First-principles data

(001)-oriented Hf2Ni3Al5 surface in Cmc2_1, no. 36, NM calculation
functional: r2SCAN meta-GGA
surface formation energy: 2.10 J/m2